First-principles data

Task: estimate the r2SCAN meta-GGA result for Hf2Pt3Zn [P4mm].
Answer: elastic shear modulus 68 GPa and Young's modulus (Y) 182 GPa